Simulation summary

hexagonal IrAl3 [P6_3/mmc], Na3As-type structure, in tension along [2-1-10], other stresses relaxed; DFT (r2SCAN); volumetric strain at a tensile strain of 1% 0.3 %; volumetric strain at a tensile strain of 2.5% 0.8 %
cubic W [Pm-3n], A15 structure, in tension along [100], other stresses relaxed; DFT (r2SCAN) (remark: past the first instability in r2SCAN); volumetric strain at a tensile strain of 30% 17.1 %; volumetric strain at a tensile strain of 32.5% 18.7 %; volumetric strain at a tensile strain of 35% 20.3 %; volumetric strain at a tensile strain of 37.5% 21.9 %; volumetric strain at a tensile strain of 40% 23.5 %
Ru [P6_3/mmc], ordered substitutional alloy with V occupying 1/16 of the Ru sites, neutral Ru15V cell of symmetry P-6m2, in tension along [0001], other stresses relaxed; DFT (r2SCAN); volumetric strain at a tensile strain of 10.5% 6.5 %; volumetric strain at a tensile strain of 11.1% 6.9 %; volumetric strain at a tensile strain of 12.5% 7.6 %; volumetric strain at a tensile strain of 15% 8.7 %
cubic Al3Sc [Pm-3m], L12 structure, in biaxial tension in (110), equal strains in the plane, free along its normal; DFT (r2SCAN); ΔV/V0 at 12% biaxial strain 21.3 %
cubic Fe [Im-3m], in shear on (123) along [-1-11], other stresses relaxed; DFT-PBEsol; volume strain εV under 1.4% applied shear strain 0.0 %; volume strain εV under 3.5% applied shear strain 0.0 %; volume strain εV under 7% applied shear strain 0.2 %; volume strain εV under 10.5% applied shear strain 0.5 %; volume strain εV under 14% applied shear strain 0.9 %; volume strain εV under 17.5% applied shear strain 1.3 %
tetragonal TaAl3 [I4/mmm], D022 structure, in shear on (001) along [010], other stresses relaxed; DFT (r2SCAN); volume strain εV under 21% applied shear strain 3.7 %
Re [P63/mmc], in shear on (10-10) along [-12-10], other stresses relaxed; DFT (r2SCAN) (remark: in r2SCAN the structure is unstable, or nearly so, even before it's strained); volume strain εV under 15.6% applied shear strain 0.8 %; volume strain εV under 17.5% applied shear strain 0.9 %; volume strain εV under 21% applied shear strain 1.1 %
cubic ZrN [Fm-3m], in shear on (001) along [100], other stresses relaxed; DFT (r2SCAN); volume strain εV under 1.4% applied shear strain 0.0 %; volume strain εV under 3.5% applied shear strain 0.0 %; volume strain εV under 7% applied shear strain 0.0 %; volume strain εV under 10.5% applied shear strain 0.0 %; volume strain εV under 14% applied shear strain 0.0 %; volume strain εV under 17.5% applied shear strain 0.2 %
cubic HfN [Fm-3m], in shear on (110) along [1-10], other stresses relaxed; DFT (r2SCAN) (remark: past the first instability in r2SCAN); volume strain εV under 10.5% applied shear strain 1.8 %; volume strain εV under 14% applied shear strain 3.2 %; volume strain εV under 16.2% applied shear strain 4.3 %; volume strain εV under 17.5% applied shear strain 5.0 %; volume strain εV under 19.2% applied shear strain 5.9 %; volume strain εV under 21% applied shear strain 6.9 %
Ti2AlC [P63/mmc], MAX-phase structure, in tension along [0001], other stresses relaxed; DFT (r2SCAN); volumetric strain at a tensile strain of 1% 0.7 %; volumetric strain at a tensile strain of 2.5% 1.8 %; volumetric strain at a tensile strain of 5% 3.7 %; volumetric strain at a tensile strain of 7.5% 5.5 %; volumetric strain at a tensile strain of 10% 7.3 %; volumetric strain at a tensile strain of 12.5% 8.9 %
TiAl [P4/mmm], L10 structure, in shear on (001) along [110], other stresses relaxed; DFT (r2SCAN) (remark: run without spin, though a magnetic state lies lower at the highest stress; past the first instability in r2SCAN); volume strain εV under 21% applied shear strain 3.4 %; volume strain εV under 24.5% applied shear strain 4.2 %; volume strain εV under 28% applied shear strain 5.0 %
cubic NaCl [Fm-3m], in tension along [100], other stresses relaxed; DFT (r2SCAN); volumetric strain at a tensile strain of 9.4% 6.8 %; volumetric strain at a tensile strain of 10% 7.2 %